Computed values

With MACE-MPA-0 (machine-learned potential), we obtain for Ca2IrGaO6 [C2/m] a formation energy of -2.07 eV per atom.
With LDA, we obtain for Mg3NbAu4 [P4/mmm, #123] (remark: doubtful: it includes the strain energy of another functional's geometry) a formation energy of -0.48 eV per atom.
Calculations on BaMg6Cu2Au2 [Amm2, #38] with r2SCAN+rVV10 (remark: doubtful: it includes the strain energy of another functional's geometry) yield a formation energy of -0.29 eV per atom.
Calculations on Ag2CdSiSTe3 [Cm, #8] with r2SCAN yield a formation energy of -0.29 eV per atom.
With SevenNet-l3i5 (machine-learned potential), we obtain for BaCuO2 [Cmmm, #65] a formation energy of -1.55 eV per atom.
Calculations on VCu3 [Pmmn, #59] with rev-vdW-DF2 (remark: doubtful: it includes the strain energy of another functional's geometry) yield a formation energy of 0.16 eV per atom.
With r2SCAN, we obtain for Pb4Sn3S7 [Imm2, #44] a formation energy of -0.57 eV per atom.
With r2SCAN, we obtain for Ba3ScFe2O9 [P-3m1] a formation energy of -2.56 eV per atom.
Calculations on CdSnBr6 [P-3, #147] with LDA (remark: doubtful: it includes the strain energy of another functional's geometry) yield a formation energy of -0.95 eV per atom.
Calculations on Ti4AuTl3 [P4/mmm] with rev-vdW-DF2 (remark: doubtful: it includes the strain energy of another functional's geometry) yield a formation energy of -0.03 eV per atom.
Calculations on ordered SnS0.2Te0.8 [R3m, #160] with PBEsol yield a formation energy of -0.32 eV per atom.
Calculations on LiTiPb2O6 [I4/m, #87] with r2SCAN+rVV10 (remark: doubtful: it includes the strain energy of another functional's geometry) yield a formation energy of -1.77 eV per atom.
Calculations on AgCu3Al6 [P3m1, #156] with PBEsol yield a formation energy of -0.11 eV per atom.
With LDA, we obtain for ordered Cs1.5Rb0.5Se [Fmmm, #69] (remark: doubtful: it includes the strain energy of another functional's geometry) a formation energy of -1.07 eV per atom.
With RPA@r2SCAN, we obtain for ScAlSi2 [P-3m1, #164] a formation energy of -0.30 eV per atom.
With r2SCAN, we obtain for K2TeI2Br2 [Amm2, #38] a formation energy of -1.25 eV per atom.
Calculations on ordered OsAsTe0.5Se0.5 [P-1, #2] with r2SCAN yield a formation energy of -0.31 eV per atom.
With HSE06, we obtain for Cu2ZnBr2I2 [P1] a formation energy of -0.70 eV per atom.
With HSE06, we obtain for LiIrS2 [P-3m1, #164] a formation energy of -0.93 eV per atom.
Calculations on CaLa2RhO6 [R-3, #148] with vdW-DF-cx (remark: doubtful: it includes the strain energy of another functional's geometry) yield a formation energy of -2.77 eV per atom.
With WC, we obtain for CsRbMgI4 [Cmcm, #63] (remark: doubtful: it includes the strain energy of another functional's geometry) a formation energy of -1.48 eV per atom.
With WC, we obtain for MgHgSe2 [R3m] (remark: doubtful: it includes the strain energy of another functional's geometry) a formation energy of -0.72 eV per atom.
With LDA, we obtain for Ba2AlSiP [P21/m, #11] a formation energy of -0.69 eV per atom.
Calculations on Rb3SF [Pm-3m] with LDA yield a formation energy of -1.97 eV per atom.